{"compound": "Rb(ClO4)Ne", "space_group": "Cmcm", "method": "r²SCAN", "net magnetic moment [μB/atom]": 0.00}
{"compound": "ZnB2O4", "space_group": "R-3", "method": "r²SCAN", "formation energy [eV/atom]": -2.27}